Computed values

Calculations on the reaction O-SiMe(OMe)2* + H2O → O-SiMe(OH)(OMe)* + MeOH (co-reactant's ligand exchange; following O-H* + SiMe(OMe)3 → O-SiMe(OMe)2* + MeOH; the grafted Si is bonded to one O of the surface) on OH-terminated amorphous SiO2 (4.1 OH/nm²) (surface cell area 1.45 nm²) with transition-state theory on RPBE//r2SCAN+rVV10 (remark: r2SCAN+rVV10 missed its lab check on barriers; one patch of a glass that a learned potential made) yield a log10 of the reaction rate per free site in s⁻¹ from the gas at 1 Torr and 100 °C of -15.9, a log10 of the reaction rate per free site in s⁻¹ from the gas at 1 Torr and 200 °C of -12.3, a log10 of the reaction rate per free site in s⁻¹ from the gas at 1 Torr and 300 °C of -10.0 and a log10 of the reaction rate per free site in s⁻¹ from the gas at 1 Torr and 400 °C of -8.4. Calculations on the reaction SiH2(g) + Cl* → SiH2Cl* (insertion in a surface bond) at a surface Si atom that is rebonded to a step on Cl-covered Si(001)-2×1 with rebonded SB steps (4.73 nm² cell) with transition-state theory on HSE06-D3(BJ)//r2SCAN+rVV10 (remark: not checked against measurements; a higher saddle may lie on the way; a structure isn't fully relaxed) yield a log10 of the reaction rate per free site in s⁻¹ from the gas at 1 Torr and 800 °C of 4.7 and a log10 of the reaction rate per free site in s⁻¹ from the gas at 1 Torr and 1000 °C of 4.4. With transition-state theory on RPBE//r2SCAN+rVV10, we obtain for the reaction BH3(g) + Cl* → BH2* + HCl(g) (exchange with a surface group; the two bonds swap partners) at a surface Ge atom next to Si on Cl-covered Si(001)-2×1 (2.36 nm² cell) (remark: not checked against measurements) a log10 of the reaction rate per free site (s⁻¹) from the gas phase at 1 Torr and 400 °C of -13.3, a log10 of the reaction rate per free site (s⁻¹) from the gas phase at 1 Torr and 600 °C of -9.6, a log10 of the reaction rate per free site (s⁻¹) from the gas phase at 1 Torr and 800 °C of -7.2 and a log10 of the reaction rate per free site (s⁻¹) from the gas phase at 1 Torr and 1000 °C of -5.5.